First-principles data

Crystal  Space group  System  Theory  Remark  Binding energy of interstitial chlorine to the vacancy excluding ZPE (positive for attraction) [eV]  Vacancy trap binding energy for the chlorine interstitial (attraction positive, r2SCAN ZPVE included) [eV]
cubic niobium monocarbide  Fm-3m, no. 225  Cl trapped at a vacancy of C, Cl adjacent to 6 Nb and 12 C  RPBE on rescaled r²SCAN geometries  not checked against measurements; the small cell strains the interstitial, raising its energy  4.50  4.50
hexagonal vanadium mononitride  P-6m2, no. 187  Cl trapped at a vacancy of V, Cl adjacent to 6 N and 3 V  r²SCAN+rVV10 on rescaled r²SCAN geometries  not checked against measurements; the lowest interstitial has a host atom off its site, which may take a high barrier to reach; in the undisturbed crystal it would dissolve less, bind to vacancies much more strongly and perhaps move faster; the small cell strains the interstitial, raising its energy  3.81  3.85
trigonal tungsten semicarbide  P-31m, no. 162  Cl trapped at a vacancy of C, energetically preferred site on the carbon sublattice, chlorine adjacent to 6 W and 7 C  r²SCAN+rVV10 on rescaled r²SCAN geometries  not checked against measurements; includes the vacancy's move to another kind of site  0.95  0.95